Simulation summary

Compound; System; Method; Remark; Result
4H-silicon carbide; vacancy-P pair (V_{Si}–P_{C}), in its lowest form at each charge; DD-r2SCAN; not checked against measurements; "relaxation volume (charge -3, Fermi level at the valence band top) 10.3 Å³; relaxation volume (charge -3, Fermi level at the conduction band bottom) 8.9 Å³; slope of the formation energy with tensile biaxial strain in the (001) plane (charge -3, Fermi level at the valence band top) -289 meV/%; slope of the formation energy with tensile strain under uniaxial stress along [100] (charge -3, Fermi level at the valence band top) -115 meV/%"
monoclinic hafnium oxide; interstitial Ag (Agᵢ), in its lowest form at each charge; DD-r2SCAN; not checked against measurements; "relaxation volume (charge +1, Fermi level at the valence band top) 11.3 Å³; relaxation volume (charge +1, Fermi level at the conduction band bottom) 12.5 Å³; slope of the formation energy with tensile biaxial strain in the (001) plane (charge +1, Fermi level at the valence band top) -169 meV/%; slope of the formation energy with tensile strain under uniaxial stress along [100] (charge +1, Fermi level at the valence band top) -51 meV/%"
silicon; Cl-vacancy pair (Clᵢ–V_{Si}), in its lowest form at each charge; DD-r2SCAN; -; "relaxation volume (charge +2, Fermi level at the valence band top) 11.2 Å³; relaxation volume (charge +2, Fermi level at the conduction band bottom) 5.8 Å³; slope of the formation energy with tensile biaxial strain in the (001) plane (charge +2, Fermi level at the valence band top, minimum over orientations) -102 meV/%; slope of the formation energy with tensile biaxial strain in the (001) plane (charge +2, Fermi level at the valence band top, maximum over orientations) -59 meV/%; slope of the formation energy with tensile strain under uniaxial stress along [110] (charge +2, Fermi level at the valence band top, minimum over orientations) -48 meV/%; slope of the formation energy with tensile strain under uniaxial stress along [110] (charge +2, Fermi level at the valence band top, maximum over orientations) -9 meV/%"